DFT results

formula  space group  case  theory  remark  result
PtAgCu2  I4/mmm  (100) surface, 4.0 Å film  HSE03  -  calculated E_g 0.00 eV
CaCl6CsMn  #5  -  HSE06  -  unit cell dimension a 7.019 Å; cell parameter along the b axis 11.35 Å; unit-cell parameter c 7.724 Å; ρ_calc 2.381 g/cm³; mean nearest-neighbor separation 2.547 Å; lattice angle β of the conventional cell 92.30 °
ordered In0.25Ga0.25Al0.5Sb  #111  Va_Sb^0 defect, 32-site supercell, all Δμ = 0 relative to the elemental phases  HSE06  doubtful: it includes the strain energy of another functional's geometry  defect formation energy 0.60 eV
SeTe2  #186  -  rVV10  doubtful: the gap is so narrow that the bands may be inverted  hole eff. mass (directional harmonic avg.) 0.234 mₑ